{"formula": "SrMg6Ga4", "sg": "P-6m2", "xc": "r²SCAN", "E_form [eV/atom]": -0.24}
{"formula": "ReP₄", "sg": "Pbca", "xc": "r²SCAN", "conduction-band effective mass [m_0]": 1.70}
{"formula": "AgPuO(PO₄)", "sg": "C2/c", "xc": "r²SCAN", "electron effective mass m_n* (density of states) [m_0]": 10, "conduction band effective density of states N_c at room temperature [cm^-3]": 8.1e+20, "separation between the lowest conduction band and the next one of the same spin [eV]": 0.20, "separation between E_c↑ and E_c↓ [eV]": 1.30, "effective mass (holes) [m_0]": 5.5, "effective hole mass for density of states calculations [m_0]": 9.8}
{"formula": "CaBiCr2O8", "sg": "F222", "xc": "r2SCAN+U", "bulk modulus B [GPa]": 99}
{"formula": "MnRhGe", "sg": "P6₃/mmc", "xc": "r²SCAN", "mean net atomic charge of Mn from Bader analysis [e]": 0.83, "mean net atomic charge of Rh from Bader analysis [e]": -0.84, "mean net atomic charge of Ge from Bader analysis [e]": 0.02}
{"formula": "Y₂CuIn₃", "sg": "P3m1", "xc": "r²SCAN", "N_4d(E_F) of Y in states/(eV·Y atom)": 0.27, "N_3d(E_F) of Cu in states/(eV·Cu atom)": 0.040, "N_5s(E_F) of In in states/(eV·In atom)": 0.007, "N_5p(E_F) of In in states/(eV·In atom)": 0.077}
{"formula": "Rb₃Ta₂NCl₁₀", "sg": "I4/mmm", "xc": "r2SCAN+rVV10", "per-atom electron population of the occupied Rb(4p) states": 6.0, "occupied Rb 4p band centre relative to the VBM [eV]": -8.57, "per-atom electron population of the occupied Ta(5d) states": 2.7, "occupied Ta 5d band centre relative to the VBM [eV]": -2.90, "per-atom electron population of the occupied N(2p) states": 3.9, "occupied N 2p band centre relative to the VBM [eV]": -1.73}
{"formula": "C₂₀H₁₄I₂N₄O₂", "sg": "P-1", "xc": "r2SCAN+rVV10 shifted to the HSE06 gap", "calculated optical absorption onset relative to E_g [eV]": 0.28, "photon energy hν at the 10 per micron onset of direct absorption [eV]": 3.50, "absorption coefficient at 589 nm from direct transitions [per μm]": 0.00, "photovoltaic efficiency limit of a 0.5 μm film from direct optical transitions [%]": 1.6}
{"formula": "Hf₂Ni₃Ag", "sg": "P4mm", "xc": "r²SCAN", "mean imaginary part of the interband dielectric function from 800 to 2500 nm": 19}
{"formula": "HfSnCl₆", "sg": "P-31c", "xc": "r2SCAN+rVV10", "hole effective mass in the ab plane [m_0]": 4.1, "effective mass of holes in the c direction [m_0]": 3.1}
{"formula": "YBiSe₃", "sg": "P2₁/m", "xc": "HSE06", "calculated direct band gap [eV]": 1.96, "calculated band gap with SOC [eV]": 1.05, "calculated spin-orbit-corrected direct band-gap energy [eV]": 1.28}
{"formula": "CaAuIn3", "sg": "P21/m", "xc": "r²SCAN", "reflectance at a wavelength of 450 nm [%]": 66, "reflectance at a wavelength of 550 nm [%]": 64, "reflectance at a wavelength of 633 nm [%]": 66, "reflectance at a wavelength of 650 nm [%]": 66}
{"formula": "LiEuSiO₄", "sg": "P2₁/c", "xc": "r²SCAN", "300 K effective density of valence-band states N_V [cm^-3]": 1.5e+21, "E(VB) − E(VB−1) in the spin channel of the valence-band maximum [eV]": 0.00, "absolute energy difference between the majority- and minority-spin VBMs [eV]": 0.49}
{"formula": "Sr₂Ni₂GeN", "sg": "Immm", "xc": "r²SCAN", "elastic stiffness constant C44 [GPa]": 22.0, "elastic stiffness constant C55 [GPa]": 23.9, "elastic stiffness constant C66 [GPa]": 57.7}
{"formula": "weberite-type Gd₃NbO₇", "sg": "Cmcm", "xc": "r²SCAN", "electron effective mass m_n* (density of states) [m_0]": 2.1, "conduction band effective density of states N_c at room temperature [cm^-3]": 7.4e+19, "separation between the lowest conduction band and the next one of the same spin [eV]": 0.33, "separation between E_c↑ and E_c↓ [eV]": 0.10, "effective mass (holes) [m_0]": 1.9, "effective hole mass for density of states calculations [m_0]": 1.3}
{"formula": "Fr₂CeAgI₆", "sg": "Fm-3m", "xc": "r2SCAN+U", "Ce-site μ_spin magnitude (incl. SOC) [Bohr magnetons]": 1.02, "net spin magnetic moment including spin–orbit interaction [μB per formula unit]": 0.99}